DFT results

full-Heusler Co2FeGe; r²SCAN; mean Bader basin volume V_Bader of Co: 11.3 Å^3; mean Bader basin volume V_Bader of Fe: 10.3 Å^3; mean Bader basin volume V_Bader of Ge: 13.5 Å^3
CaIrGe [Pnma]; r²SCAN; mean Bader basin volume V_Bader of Ca: 12.8 Å^3; mean Bader basin volume V_Bader of Ir: 25.4 Å^3; mean Bader basin volume V_Bader of Ge: 18.2 Å^3
Mg4In3 [I4/mmm]; r²SCAN; mean Bader basin volume V_Bader of Mg: 9.9 Å^3; mean Bader basin volume V_Bader of In: 41.0 Å^3
LaMgIn3 [#119]; r²SCAN; mean Bader basin volume V_Bader of La: 27.3 Å^3; mean Bader basin volume V_Bader of Mg: 8.0 Å^3; mean Bader basin volume V_Bader of In: 32.8 Å^3
Ag2ThCl6 [#58]; r2SCAN+rVV10; mean Bader basin volume V_Bader of Ag: 19.1 Å^3; mean Bader basin volume V_Bader of Th: 20.0 Å^3; mean Bader basin volume V_Bader of Cl: 30.1 Å^3
SrReO2N [Pmma]; r²SCAN; mean Bader basin volume V_Bader of Sr: 15.5 Å^3; mean Bader basin volume V_Bader of Re: 10.5 Å^3; mean Bader basin volume V_Bader of O: 11.7 Å^3; mean Bader basin volume V_Bader of N: 12.2 Å^3
SrCa2Pd [#63]; r²SCAN; mean Bader basin volume V_Bader of Sr: 27.9 Å^3; mean Bader basin volume V_Bader of Ca: 27.2 Å^3; mean Bader basin volume V_Bader of Pd: 53.8 Å^3
Ca2Zn2Sn [Cmmm]; r²SCAN; mean Bader basin volume V_Bader of Ca: 14.8 Å^3; mean Bader basin volume V_Bader of Zn: 24.1 Å^3; mean Bader basin volume V_Bader of Sn: 40.2 Å^3
Zr3Pt5 [#123]; r²SCAN; mean Bader basin volume V_Bader of Zr: 12.4 Å^3; mean Bader basin volume V_Bader of Pt: 21.0 Å^3
Cd4Be3Si3O12Se [#218]; r²SCAN; mean Bader basin volume V_Bader of Cd: 17.8 Å^3; mean Bader basin volume V_Bader of Be: 1.4 Å^3; mean Bader basin volume V_Bader of Si: 2.8 Å^3; mean Bader basin volume V_Bader of O: 15.8 Å^3; mean Bader basin volume V_Bader of Se: 35.8 Å^3
Ba2SrRhO6 [#225]; r²SCAN; mean Bader basin volume V_Bader of Ba: 24.2 Å^3; mean Bader basin volume V_Bader of Sr: 14.6 Å^3; mean Bader basin volume V_Bader of Rh: 9.3 Å^3; mean Bader basin volume V_Bader of O: 14.0 Å^3
Sc2Rh4ZnIn [#166]; r²SCAN; mean Bader basin volume V_Bader of Sc: 9.6 Å^3; mean Bader basin volume V_Bader of Rh: 19.4 Å^3; mean Bader basin volume V_Bader of Zn: 12.4 Å^3; mean Bader basin volume V_Bader of In: 15.6 Å^3
SiO2 (silicon dioxide) [#13]; r²SCAN; mean Bader basin volume V_Bader of Si: 2.7 Å^3; mean Bader basin volume V_Bader of O: 18.3 Å^3
YGeSe [P4/nmm]; r²SCAN; mean Bader basin volume V_Bader of Y: 15.0 Å^3; mean Bader basin volume V_Bader of Ge: 24.1 Å^3; mean Bader basin volume V_Bader of Se: 28.6 Å^3
Cu2TaF8 [#164]; r2SCAN+U; mean Bader basin volume V_Bader of Cu: 12.8 Å^3; mean Bader basin volume V_Bader of Ta: 8.6 Å^3; mean Bader basin volume V_Bader of F: 13.9 Å^3
SrBiNbO6 [#163]; r²SCAN; mean Bader basin volume V_Bader of Sr: 18.2 Å^3; mean Bader basin volume V_Bader of Bi: 12.8 Å^3; mean Bader basin volume V_Bader of Nb: 9.1 Å^3; mean Bader basin volume V_Bader of O: 16.3 Å^3
Pd8AlBi2 [#12]; r²SCAN; mean Bader basin volume V_Bader of Pd: 17.5 Å^3; mean Bader basin volume V_Bader of Al: 6.5 Å^3; mean Bader basin volume V_Bader of Bi: 19.9 Å^3
Cs3Ca4F12 [Im-3m]; r²SCAN; mean Bader basin volume V_Bader of Cs: 32.2 Å^3; mean Bader basin volume V_Bader of Ca: 11.7 Å^3; mean Bader basin volume V_Bader of F: 16.9 Å^3
Au4Ga2Bi3 [#12]; r²SCAN; mean Bader basin volume V_Bader of Au: 24.3 Å^3; mean Bader basin volume V_Bader of Ga: 15.1 Å^3; mean Bader basin volume V_Bader of Bi: 25.3 Å^3
Y4Ag3Au [P4/mmm]; r²SCAN; mean Bader basin volume V_Bader of Y: 16.8 Å^3; mean Bader basin volume V_Bader of Ag: 30.1 Å^3; mean Bader basin volume V_Bader of Au: 31.4 Å^3
Rb2NaNp3S8 [#7]; r2SCAN+rVV10; mean Bader basin volume V_Bader of Rb: 28.9 Å^3; mean Bader basin volume V_Bader of Na: 8.9 Å^3; mean Bader basin volume V_Bader of Np: 19.0 Å^3; mean Bader basin volume V_Bader of S: 33.9 Å^3
KMgAsTe3 [#11]; r2SCAN+rVV10; mean Bader basin volume V_Bader of K: 23.0 Å^3; mean Bader basin volume V_Bader of Mg: 7.2 Å^3; mean Bader basin volume V_Bader of As: 21.4 Å^3; mean Bader basin volume V_Bader of Te: 47.8 Å^3
Ba2Cu(PO4)2 [#12]; r²SCAN; mean Bader basin volume V_Bader of Ba: 24.7 Å^3; mean Bader basin volume V_Bader of Cu: 13.6 Å^3; mean Bader basin volume V_Bader of P: 2.9 Å^3; mean Bader basin volume V_Bader of O: 16.2 Å^3
Li2YPO [#123]; r²SCAN; mean Bader basin volume V_Bader of Li: 3.5 Å^3; mean Bader basin volume V_Bader of Y: 13.9 Å^3; mean Bader basin volume V_Bader of P: 35.8 Å^3; mean Bader basin volume V_Bader of O: 16.6 Å^3